Computed values

r²SCAN+SOC predicts that Ba2Au4ZnGaIn2 (C222) (+2% biaxial strain in the (001) plane) (remark: doubtful) has a DOS within ~0.2 eV of E_F of 0.512 states/eV per atom.

GGA-PBEsol gives Ti (P6/mmm) (+1.5% uniaxial strain along [0001], other dimensions held) a DOS within ~0.2 eV of E_F of 0.997 states/eV per atom, an average electron speed at the Fermi level of 2.384 10⁵ m/s, an elastic strain energy of 2.919 meV per atom and a uniaxial stress (+ tensile, − compressive) of 3.750 GPa.

GGA-PBEsol predicts that LuMn2O6 (P-31m) has a DOS within ~0.2 eV of E_F of 0.485 states/eV per atom, a spin polarization near E_F of 100 %, a G_Hill of 78.54 GPa, a Young's modulus (Voigt–Reuss–Hill average) of 205.7 GPa, a c11 of 321.5 GPa and a c12 of 149.3 GPa.

optB88-vdW gives AgMn2GaTe4 (I-42m) (on the lattice of AgZn2GaTe4) a DOS within ~0.2 eV of E_F of 0.218 states/eV per atom, a spin polarization near E_F of -17.80 % and a highest spin moment of any atom of 4.144 μ_B.

HSE06 predicts that ordered W0.5Mo0.5Ru2Rh (Amm2) (on the lattice of WMoRu4Ag2) has a DOS within ~0.2 eV of E_F of 0.480 states/eV per atom.

OFR2 gives Ti2Pt2Ni2InAl (P-4m2) (-1% uniaxial strain along [001]) a DOS within ~0.2 eV of E_F of 0.765 states/eV per atom.

r²SCAN+SOC predicts that RuIrGeSi (P4mm) has a DOS within ~0.2 eV of E_F of 0.425 states/eV per atom and an average electron speed at the Fermi level of 5.196 10⁵ m/s.

LDA gives 1T-TiTe2 (P-3m1) (+3% shear strain between [1-100] and [0001]) a DOS within ~0.2 eV of E_F of 0.513 states/eV per atom and an average electron speed at the Fermi level of 3.940 10⁵ m/s.